First-principles data

Formula & Case & Theory & Remark & log₁₀[k(25 °C)/s⁻¹] for reaction from the adsorbed complex & log₁₀[k(250 °C)/s⁻¹] for reaction from the adsorbed complex & log₁₀[k(600 °C)/s⁻¹] for reaction from the adsorbed complex \\
\hline
α-cristobalite SiO₂(101) with 4.9 Si-CH₃ per nm² & etch step (*O)3Si(CH3) + HF(g) + NH3(g) → (*O)2SiF(CH3) + *OH + NH3(g) (HF breaking the Si-O back bond, with NH3 as the proton's relay), 1.63 nm² surface cell & transition-state theory on rev-vdW-DF2//r2SCAN+rVV10 & r2SCAN+rVV10 missed its lab check on barriers; the saddle may be that of another motion & -9.0 & -0.5 & 4.0 \\